DFT results

We ran PBEsol+DMFT on tetragonal TiAl₄ (space group I4/m) and found that its largest lasting moment of a d shell in the paramagnet is 0.233 μB, its largest instantaneous moment of a d shell is 1.679 μB and its mass enhancement of the quasiparticles is 1.117.

When Fe3GaCd2 (space group P4/mmm) (on the lattice of Fe3GaAl2) is calculated with PBEsol+DMFT, the largest lasting moment of a d shell in the paramagnet is 1.501 μB, the largest instantaneous moment of a d shell is 2.080 μB and the mass enhancement of the quasiparticles is 2.749.

We ran PBEsol+DMFT on monoclinic Mo₂WVSe₅Te₃ (space group Pm) (P = 4.5 GPa) and found that its largest lasting moment of a d shell in the paramagnet is 0.320 μB, its largest instantaneous moment of a d shell is 1.868 μB and its mass enhancement of the quasiparticles is 1.148.

We ran PBEsol+DMFT on tetragonal MnFeGe₂ (space group P4/mmm) (P4/mmm site ordering, fraction of unlike pairs = 33%) and found that its largest lasting moment of a d shell in the paramagnet is 0.694 μB, its largest instantaneous moment of a d shell is 2.029 μB and its mass enhancement of the quasiparticles is 1.649.